Cd2Al2Te5 (1 0 -1) (C2) by r2SCAN+rVV10 => surface formation energy 0.40 J/m^2
BaSrLa2O4 (1 1 2) (P4/mmm) by r²SCAN => surface formation energy 0.73 J/m^2
Os2TiAl (3 1 1) (Fm-3m) by GGA-PBEsol => surface formation energy 3.11 J/m^2
ZnB2Se4 (1 0 1) (I-42m) by r2SCAN+rVV10 => surface formation energy 0.25 J/m^2
YAlGe (11-21) (P6_3/mmc) by r²SCAN => surface formation energy 0.92 J/m^2
Y2Zr3Rh2 (0 0 1) (C2/c) by r²SCAN => surface formation energy 1.36 J/m^2
Au3Hg (0 1 2) (Pmma) by r²SCAN => surface formation energy 0.63 J/m^2
KMn2FeO6 (Cmcm), (001) surface by r2SCAN+U => surface formation energy 0.39 J/m^2
MgAlNOF6 (Ima2), (001) surface by r2SCAN+rVV10 (remark: may be polar) => surface formation energy 0.78 J/m^2
Cd7In6Si4As16 (I-43m), (211) surface by r2SCAN+rVV10 (remark: perhaps lowered by a distortion) => surface formation energy 0.76 J/m^2
MgAlSiP3 (C222), (301) surface by r²SCAN => surface formation energy 0.87 J/m^2
Be2GeO4 (0 1 1) (Pnma) by r²SCAN => surface formation energy 1.00 J/m^2
Mo3Tc4RuAl2 (P4/mmm), (001) surface by GGA-PBEsol => surface formation energy 2.47 J/m^2
Zr3Os2AuSb3 (0 5 1) (Imm2) by GGA-PBEsol (remark: may be polar) => surface formation energy 1.67 J/m^2
hexagonal YAlO3 (10-10) (P6_3/mmc) by r²SCAN => surface formation energy 0.88 J/m^2
BaPd4Sb4 (1 1 0) (I4/m) by r²SCAN (remark: perhaps lowered by a distortion) => surface formation energy 0.53 J/m^2
CoBeB (20-21) (P-62m) by r²SCAN => surface formation energy 2.22 J/m^2
Y3Ta3OsIr4PtSb6 (11-22) (P-62m) by r²SCAN => surface formation energy 1.07 J/m^2
Pt6AlSn (3 3 1) (Fm-3m) by r²SCAN => surface formation energy 1.78 J/m^2
HfPdGe (1 0 0) (F-43m) by r²SCAN => surface formation energy 1.86 J/m^2
orthorhombic MnCoGe (1 0 0) by r²SCAN => surface formation energy 1.56 J/m^2
InSi8P (10-11) (R3m) by r²SCAN (remark: may be polar) => surface formation energy 1.33 J/m^2
Ag2PdO3 (1 1 0) (Imma) by r²SCAN => surface formation energy 0.59 J/m^2
Cs2BaIr (0 4 1) (Cmcm) by r2SCAN+rVV10 => surface formation energy 0.19 J/m^2
Hg2ReO5 (0 1 -1) (P-1) by r²SCAN => surface formation energy 0.27 J/m^2
Ti2NbGaH (P4/mmm), (111) surface by GGA-PBEsol => surface formation energy 2.06 J/m^2
ordered Ta0.5Nb0.5Re (3 3 1) (Fm-3m) by r²SCAN => surface formation energy 3.52 J/m^2
HBO2 (0 1 0) (Pna2_1) by r²SCAN => surface formation energy 0.15 J/m^2
Mn2Co4AlSn (10-14) (R-3m) by r²SCAN => surface formation energy 1.96 J/m^2
Na7Ge3Se7 (0 1 1) (P-1) by r2SCAN+rVV10 => surface formation energy 0.36 J/m^2
Ba4SrO4 (0 0 1) (I4mm) by r²SCAN => surface formation energy 0.18 J/m^2
Na2InAlSn4 (P21), (301) surface by r2SCAN+rVV10 => surface formation energy 0.68 J/m^2